Calculations on electrons in NaScGe2O6 in C2/c with r2SCAN+SOC yield a maximum PF/τ at 300 K of 2.9 ×10¹⁰ W/(m K² s), a maximum PF/τ at 600 K of 7.9 ×10¹⁰ W/(m K² s) and a maximum PF/τ at 900 K of 14 ×10¹⁰ W/(m K² s).